Calculated properties

| Formula | Space group | System | Functional | Remark | Result | experiment |
|---|---|---|---|---|---|---|
| pilsenite (Bi4Te3) | - | neutral Te monovacancy (VTe) (3-fold site), 28 atoms per supercell | PBE+D3(BJ) | - | average outward relaxation of the first-neighbor shell around the defect -0.203 Å; displacement d_max of the most displaced host atom 0.216 Å | - |
| monoclinic BrCaCl | No. 10 | - | HSE06@PBE | - | calculated E_g (direct) 6.356 eV | - |
| tetragonal Ca3Hg2 | No. 127 | - | PET-OMAD-S (machine-learned potential) | - | volume 29.1 Å³ per atom | - |
| tetragonal PdPtSi | No. 119 | - | PBE | - | DOS near E_F (about ±0.4 eV) 0.396 states/eV per atom | - |
| TaSn2S5Se | P3m1 | I substituting for S (site 4 of 5), 1 in 20 | r2SCAN+D3(BJ) | - | energy of substitution 0.18 eV | - |
| YSc2N3 | C2/m | - | PBE | - | a 17.08 Å; b lattice parameter 3.290 Å; lattice parameter c 5.716 Å | - |
| monoclinic NbW (001) | No. 11 | thickness t = 5.3 Å | PET-MAD-S 1.6 (machine-learned potential) | - | surface energy σ 2.91 J/m² | - |
| monoclinic AlBGa2P4 | No. 6 | - | PBEsol | - | heat of formation -0.30 eV/atom | - |
| tetragonal Cu2GeSe4 (101) | No. 121 | thickness t = 9.5 Å | PBE | - | DOS near E_F (about ±0.2 eV) 0.625 states/eV per atom | - |
| γ-N5P3 (100) | - | thickness t = 3.9 Å | r2SCAN | - | electron affinity (EA) 4.99 eV | - |
| tetragonal MgS2SeZn2 (100) | No. 119 | thickness t = 8.0 Å | PBE+D3(BJ) | - | electron affinity (EA) 3.73 eV | - |
| trigonal ordered Ga2.5Al0.5N2P | No. 156 | neutral Ga monovacancy (VGa) (site 2 of 5), relative to the pure elements, supercell of 36 atoms | PBE | - | energy of formation 3.28 eV | - |
| monoclinic ordered Zr0.5Ti0.5Te2 | No. 10 | free-standing 2D crystal, 2 ML | r2SCAN | doubtful: the k-mesh, or the interpolation on it, may be too coarse | DOS near E_F (about ±0.2 eV) 0.278 states/eV per atom | - |
| O4SiZr | - | (001) slab, roughly 13 Å in thickness, outermost O sites occupied by Se | HSE06@PBE | - | calculated VBM–CBM gap 1.37 eV | - |
| Mg2Cd2Se3Te | P3m1 | (11-20) surface, 8.8 Å film | PET-MAD-S 1.6 (machine-learned potential) | - | surface energy σ 0.34 J/m² | - |
| rhombohedral MnS | No. 166 | substitutional Cl on the S site (ClS), 1/14 substitution | PBEsol | - | energy of substitution 0.29 eV | - |
| orthorhombic ordered Sn0.75Ge0.25O2 | No. 71 | neutral Sn monovacancy (VSn) (site 1 of 2), relative to the pure elements, supercell of 24 atoms | MACE-MPA-0 (machine-learned potential) | - | energy of formation 11.34 eV | - |
| cubic Na3S4Sb (001) | - | thickness t = 10.7 Å | LDA | - | ionization energy 6.23 eV | - |
| low cristobalite (O2Si) | - | neutral O self-interstitial (O_i), 24-atom supercell, O-rich conditions | PBE+D3(BJ) | doubtful: it includes the strain energy of another functional's geometry | energy of formation 1.77 eV | - |
| rhombohedral In2O3 (0001) | - | thickness t = 4.8 Å | PBEsol | - | ionization energy 5.65 eV | In2O3 (Ia-3): ionisation energy 8.15 eV |
| BeMgO2 | P3m1 | (11-20) surface, 9.1 Å film | HSE06@PBE | - | electron affinity (EA) 1.64 eV | - |
| monoclinic ordered In0.5Ga0.5Sb | No. 5 | - | PBEsol | - | heat of formation -0.09 eV/atom | - |
| monoclinic ordered In0.75Ga0.25P0.5As0.5 (010) | No. 8 | thickness t = 8.3 Å | PBEsol | - | mean nearest-neighbour (NN) spacing 2.464 Å; film thickness measured between the outermost atomic centers 6.963 Å; smallest interatomic separation 2.327 Å | - |
| DyPtBi | F-43m | (110) surface, 4.7 Å film | PBEsol | - | magnetic moment per atom 1.59 μ_B/atom | - |